DFT results

| formula | symmetry | case | method | remark | result |
|---|---|---|---|---|---|
| ScNiAlO4 | No. 74 | neutral Sc on the Ni site, 28-atom host supercell | DD-PBE0 | not the ground state | calculated max. energy gap near EF 1.438 eV; calculated energy separation between the highest filled and lowest empty states 0.000 eV; total spin magnetic moment of the cell 5 μB; maximum site-projected spin moment 1.702 μB |
| Ca4GeSe5 | No. 79 | - | r2SCAN | - | average volume per atom 25.8 A^3/atom |
| InBP2 | No. 156 | Ga substitutional on In (site 1 of 2), sublattice concentration 1/8 | WC | - | DOS within ~0.4 eV of EF 0.127 states/eV per atom |
| In2Al | No. 70 | neutral Al on the In site (13-fold site), In-rich limit, 36-atom supercell | r2SCAN+D3(BJ)-ATM+SOC | doubtful: it includes the strain energy of another functional's geometry | formation energy E_f 0.19 eV |